Computed values

Crystal & Space group & Case & Functional & Phonon-limited in-plane resistivity ρ$_{ab}$ at room temperature [μΩ-cm] & 300 K lattice-scattering resistivity along c [μΩ-cm] & Electron-phonon mass enhancement parameter λ & Mean free path of electrons at room temperature [nm] \\
\hline
Pd$_{5}$In & P$\bar{6}$2m & lattice fixed to that of Ag$_{5}$In & DFT (PBEsol) & 16.71 & 25.64 & 0.307 & 10.30 \\
Cd$_{3}$Zr & P4/mmm & - & DFT (r2SCAN) & 11.16 & 17.61 & 0.305 & 10.91 \\